First-principles data

With r²SCAN, we obtain for the (001) surface of Te (tellurium) [Pm3̄m] (t_film = 12.8 Å) a calculated band gap of 0.00 eV. Measurements on bulk Te (P3121) find a band gap of 0.34 eV (direct). Calculations on carbon at the nitrogen position (C_N) in AlScN₂ [R3̄m] (1 in every 14 substituted) with DFT-LDA (remark: doubtful: it includes the strain energy of another functional's geometry) yield a substitution energy of 4.72 eV. Calculations on a two-dimensional structure of 3R-niobium disulfide (5-layer slab) with rev-vdW-DF2 yield a density of states within about 0.2 eV of the Fermi level of 0.892 states/eV per atom. Calculations on a neutral tantalum-on-scandium antisite defect (Ta_Sc) in ScTaO₄ (scandium tantalate) [Cmmm] (24-atom supercell, elemental reference states) with GGA-PBE yield a defect formation energy of 3.37 eV.